Computed values

ordered AlSb0.125As0.875 in F-43m, Zn interstitial, ordered phase of the alloy by DD-RSH-CAM -> Zn–As nearest-neighbour bond length for charge +2 2.51 Å, Zn–Al nearest-neighbour bond length for charge +1 2.62 Å, Zn–Al nearest-neighbour bond length for charge 0 2.60 Å